DFT results

ordered Hf0.5Zr0.5O2 in I41/a by RPBE (remark: doubtful: it includes the strain energy of another functional's geometry) → energy of formation -3.31 eV/atom
Bi2 Ge2 S1 Te4 in R3m by rev-vdW-DF2 → energy of formation -0.16 eV/atom